First-principles data

Q: What does HISS give for intermetallic PdNiAu₆(100) (I4/mmm, tetragonal) (6.0 Å film)?
A: The calculated energy band gap is 0.00 eV.